Compound & Symmetry & Theory & Static dielectric constant ε$_0$ \\
\hline
LaGeS$_3$ & P2$_1$/c, #14 & r2SCANh & 14.7 \\
ordered Mg$_{0.5}$Hg$_{0.5}$SiAs$_2$ & I$\bar{4}$, #82 & r2SCANh & 13.7 \\
aluminum tantalate (AlTaO$_4$) & C2/m, #12 & r²SCAN & 11.1 \\
potassium hexafluorohafnate (K$_2$HfF$_6$) & C2/c, #15 & r2SCAN0 & 7.4 \\